Within PET-MAD-S 1.6 (machine-learned potential), In2Sc3N5 in I4/mmm, no. 139 (biaxially strained by +1.5% in the (001) plane, cell otherwise fixed) (remark: without LO-TO splitting) is found to have a highest Γ-point phonon frequency of 615 cm^-1.